Computed values

| compound | symmetry | system | theory | remark | result |
|---|---|---|---|---|---|
| gallium(III) antimonide | F-43m, No. 216 | compression ∥ [100], all other σ_ij = 0 | r2SCAN meta-GGA | - | length of the most stretched Ga–Sb bond at 0% compressive strain 2.657 Å; length of the most stretched Ga–Sb bond at 0.8% compressive strain 2.654 Å; length of the most stretched Ga–Sb bond at 2% compressive strain 2.650 Å; length of the most stretched Ga–Sb bond at 4% compressive strain 2.645 Å; length of the most stretched Ga–Sb bond at 6% compressive strain 2.642 Å; length of the most stretched Ga–Sb bond at 8% compressive strain 2.638 Å |
| reaction Ni(tmeda)Cl2(g) → Ni(s) + tmeda(g) + Cl2(g) | - | tmeda: tetramethylethylenediamine | ωB97M(2) with measured sublimation enthalpies | the same calculation in ωB97M-V missed its lab check | reaction enthalpy ΔH at T = 298 K 3.45 eV |
| free-standing (001) slab of monoclinic (P21/c) HfO2 with 6 cation layers | - | 2×1 cell, bare, 2 Lu_Hf + 1 V_O per 53 Å² cell, dopants in the second cation layer | PBEsol on r2SCAN+rVV10 geometries | not checked against measurements; includes a move of the O vacancy to the surface | Lu doping energy relative to bixbyite Lu2O3 as reactant and monoclinic HfO2 as product 0.270 eV per Lu; vacuum-level step change ΔΔE_vac (doped minus undoped, dopant side minus opposite side) -1.01 eV |
| added hydrogen atom in amorphous W36Si14N50 | - | one model cell, saddle point controlling the easiest unbounded migration path, neighbouring W (1.68 Å) and N (1.89, 2.15 Å), no ZPE | RPBE on rescaled r2SCAN geometries | not checked against measurements; for H in metallic glasses such barriers are mostly above the measured ones; a learned potential made the glass | E_a for permeation from H2(g) per atom 1.27 eV |
| amorphous InGaZnO4 of low density (4.75 g/cm³) | - | O atom (neighbours Ga at 1.89 Å (which has 4 O), Zn at 2.00 Å (2 O), Zn at 2.13 Å (4 O), In at 2.21 Å (5 O); 2.5 Å from the defect) at an O vacancy (charge 0; the missing O was bonded to 2 In and 1 Zn; nearest metals Zn at 1.6 Å, In at 1.9 Å, In at 2.5 Å, Ga at 3.0 Å and Ga at 3.5 Å), 1 eV broadening, energy scale calibrated to ZnO's measured peak | r2SCAN with a full core hole | not checked against measurements; a learned potential made the glass | O K-edge absorption cross section at the 1st of 3 peaks 0.78 Mb; maximum cross-section σ_max of O K-edge absorption peak 2 of 3 1.13 Mb; O K-edge XANES peak cross-section (peak 3 of 3) 0.39 Mb |
| reaction AlH2(EtCp)* → AlH2* + (EtCp)* on Al-terminated NiAl(100) | - | - | rev-vdW-DF2 | this method puts whole depositions too far uphill; an adsorbate's ring lies on the surface, and has nearly left its metal | reaction energy at infinite separation of the adsorbed species -0.55 eV |
| gaseous PH(NEtMe)2 | - | name: bis(ethylmethylamino)phosphine | G0W0@ωB97X-D3(BJ)//ωB97X-D3(BJ) | - | BE of occupied level 13 (levels counted from the highest, degeneracies grouped) 18.3 eV; BE of occupied level 14 (levels counted from the highest, degeneracies grouped) 19.6 eV |
| hafnium diboride | P6/mmm, No. 191 | Ni dissolved, rich limits from the elemental reference phases or the onset of spontaneous vacancy formation, neglecting secondary compound phases | r2SCAN meta-GGA | this method missed its lab check; may not be converged with the cell's size; this route is in doubt | activation energy for Hf-vacancy-mediated diffusion at equilibrium under Hf-rich conditions, referenced to the most stable site 13.47 eV; activation energy for Hf-vacancy-mediated diffusion at equilibrium under B-rich conditions, referenced to the most stable site 6.06 eV |